Simulation summary

Q: What does DFT (r2SCAN) give for hexagonal KGaSi (P6₃/mmc, #194)?
A: The directionally averaged hole effective mass (harmonic mean) is 0.169 m_e.

Q: What does DFT (r2SCAN) give for BaAuNiAs2 (I-4m2)?
A: The average DOS within approximately ±0.2 eV of the Fermi level is 0.639 states/eV per atom.

Q: What does hybrid DFT (HSE06) give for TaMo3 (Immm) (+3% shear strain between [010] and [001])?
A: The lowest optical phonon frequency at Γ (imaginary shown as negative) is 168.6 cm^-1.

Q: What does HSE06+D3(BJ) give for monoclinic AlS (C2/m, #12)?
A: The calculated bandgap energy is 2.00 eV.

Task: estimate the r2SCAN+D3(BJ)-ATM result for rhombohedral CdIn₄P₄Se (R3m, #160).
Answer: effective mass of electrons 0.08 m_e

Q: What does r2SCAN+rVV10 give for tetragonal SrNiSiN (P4/nmm, #129)?
A: The formation energy is -0.94 eV per atom.

Task: estimate the vdW-DF3-opt2 result for cubic CO (P2₁3, #198).
Answer: lowest optical phonon frequency at Γ (imaginary shown as negative) 35.54 cm^-1

Task: estimate the DFT (PBEsol) result for tetragonal GeSi₃ (P-4m2, #115).
Answer: volume per atom 20.6 Å³ per atom

Q: What does DFT (r2SCAN) give for tetragonal InGa₂Sb₃ (I-4m2, #119)?
A: The lowest optical phonon frequency at Γ (imaginary shown as negative) is 45.74 cm^-1, the lattice thermal conductivity (κxx + κyy + κzz)/3 at 300 K is 14.78 W m-1 K-1, the lattice contribution to the thermal conductivity normal to the c axis at 300 K is 16.19 W m-1 K-1, the c-axis lattice thermal conductivity at 300 K is 11.95 W m-1 K-1 and the direction-averaged lattice contribution to the thermal conductivity at 300 K with every element isotopically pure is 14.96 W m-1 K-1.

Task: estimate the MACE-MPA-0 (machine-learned potential) result for tetragonal BaLaNb₂O₆ (P4/mmm, #123).
Answer: lowest optical phonon frequency at Γ (imaginary shown as negative) -79.31 cm^-1

Task: estimate the MS1 result for tetragonal AlGe₂Sb (I-42d, #122) (+1.6% (001) biaxial strain).
Answer: elastic strain energy 4.420 meV/atom and average in-plane stress (σxx + σyy)/2 (tensile > 0) 1.664 GPa

Task: estimate the hybrid DFT (HSE06) result for orthorhombic BaSrLa₂Au₈ (Immm, #71).
Answer: calculated bandgap energy 0.00 eV

Q: What does DFT (LDA) give for CdMg3ZnS2Te3 (Cm) (-2.4% biaxial strain in the (001) plane)?
A: The elastic strain energy is 6.219 meV/atom and the average in-plane stress (σxx + σyy)/2 (tensile > 0) is -1.511 GPa.

Task: estimate the DFT (r2SCAN) result for orthorhombic Rb₂PdF₃Cl (Amm2, #38) (remark: without LO-TO splitting).
Answer: highest optical phonon frequency at Γ 507 cm^-1

Q: What does SevenNet-0 (machine-learned potential) give for monoclinic HfGeO₄ (C2/m, #12)?
A: The lowest optical phonon frequency at Γ (imaginary shown as negative) is 80.03 cm^-1.

Q: What does DFT (PBEsol) give for tetragonal LaCo₂Al₂B (P4/mmm, #123)?
A: The C13 is 69.54 GPa, the C33 is 193.8 GPa, the C44 is 94.14 GPa, the maximum spin magnetic moment on a single atom is 0.527 Bohr magnetons, the ν (Hill average) is 0.238 and the longitudinal sound velocity vl (polycrystalline) is 6.178 km s⁻¹.

Q: What does HISS give for tetragonal VNb₂ (I4/mmm, #139) (using the VW₂ cell parameters)?
A: The calculated bandgap energy is 0.00 eV.

Q: What does HSEsol give for hexagonal Ti₄ZnAlN₂ (P-6m2, #187)?
A: The calculated bandgap energy is 0.00 eV.

Task: estimate the DFT (PBEsol) result for Sc2TiO5 (Cmc21) (remark: without LO-TO splitting).
Answer: highest optical phonon frequency at Γ 916 cm^-1

Task: estimate the PET-OMat-S (machine-learned potential) result for tetragonal Hf₃Si₂ (P4/mbm, #127).
Answer: lowest optical phonon frequency at Γ (imaginary shown as negative) 98.20 cm^-1

Task: estimate the DFT (r2SCAN) result for CoSb2-type IrN₂ (+2.4% (010) biaxial strain).
Answer: lowest optical phonon frequency at Γ (imaginary shown as negative) 165.7 cm^-1

Q: What does DFT (PBEsol) give for Rb2HgBr3Cl (Cm)?
A: The formation energy is -1.35 eV per atom.

Q: What does DFT (PBEsol) give for post-perovskite MgGeO₃ (Cmcm, #63) (+2.25% [010] uniaxial strain, lateral dimensions fixed)?
A: The lowest optical phonon frequency at Γ (imaginary shown as negative) is 110.8 cm^-1, the direction-averaged optical dielectric constant is 4.053 and the directionally averaged long-wavelength refractive index is 2.013.
Experimentally, unstrained MgGeO3 (phase not stated) has a refractive index of 1.741 (at 589 nm, least principal value).

Q: What does DFT (r2SCAN) give for tetragonal VMo₇ (P4/mmm, #123)?
A: The ρph(300 K) in the ab plane is 6.316 uOhm cm, the c-axis resistivity due to electron-phonon scattering at 300 K is 6.747 uOhm cm, the EPC constant λ is 0.328 and the mean free path le of conduction electrons at 300 K is 13.51 nm.